Task: estimate the r²SCAN result for LaYBi in P4/nmm, #129.
Answer: calculated E$_g$ 0.00 eV

Task: estimate the r²SCAN result for HfZr$_2$N$_4$ in Pnma, #62.
Answer: atomic volume 12.3 Å³ per atom

Task: estimate the r²SCAN+U result for 12R-Mn3CeBa4O12.
Answer: volumetric mass density 6.19 g cm⁻³ and ΔE vs. competing phases -9 meV per atom

Task: estimate the r²SCAN result for a (0001)-oriented surface of RbInW$_2$O$_8$ in P-3m1, #164 (remark: may be polar).
Answer: surface formation energy 0.78 J/m²